{"compound": "Ti(NH₃)F₂* → TiF₂* + NH₃* on N/Ti-terminated TiN(100)", "method": "rev-vdW-DF2", "Ti-N bond length in the transition state (breaking bond) [angstrom]": 2.61, "imaginary frequency of the transition state (magnitude, rigid slab) [cm-1]": 168, "transition-state net Bader charge of the adsorbate [e]": -0.04, "ΔZPE‡ (forward) [eV]": -0.03}